Calculated properties

Formula & Space group & Case & Functional & Remark & Result \\
\hline
HgCu2GeSe2S2 & C2 & - & r2SCAN meta-GGA & - & V/N 21.5 Å^3/atom \\
Ta3BiO9 & Pnma & - & DD-r2SCANH with spin-orbit coupling & - & DD-r²SCANH direct–fundamental gap difference Eg,dir − Eg 0.00 eV \\
W54O & P-4m2 & spin polarization neglected & r2SCAN meta-GGA & - & V/N 15.8 Å^3/atom \\
HfGeO4 & I41/a & - & G0W0 with the Bethe-Salpeter equation (from r2SCAN) & estimated for the indirect exciton, with the direct one at 6.42 eV & calculated G0W0+BSE optical gap 6.31 eV \\
CdMg2Se3 & Cc & - & DD-r2SCANH with spin-orbit coupling & - & calculated E_gap 3.51 eV \\
pyrite-type CdS2 & - & - & r2SCAN+rVV10 & - & bulk modulus 71 GPa \\
Ba3Cu4Sb4 & C2/m & (401) surface & r2SCAN meta-GGA & - & E_surf 0.60 J m⁻² \\
ZnLiPS4 & I-4 & - & HSE06 hybrid DFT & - & calculated Eg^dir 4.31 eV \\
Ti5AuN4 & R-3m & - & r2SCAN meta-GGA & - & V/N 11.0 Å^3/atom \\
α-Gd2Si2O7 & - & - & r2SCAN meta-GGA & - & lowest zone-center optical phonon frequency 43 cm⁻¹ \\
ZnCs2Se2(010) surface & Ibam & - & the study of adsorption in HSE06+D4 (starting from r2SCAN+rVV10's structures) & - & ΔE_ads of H (HSE06-D4) 1.78 eV \\
Ga2ScTh2 & P4/mbm & - & r2SCAN meta-GGA & - & modulus of elasticity in shear 47 GPa; tensile modulus 118 GPa \\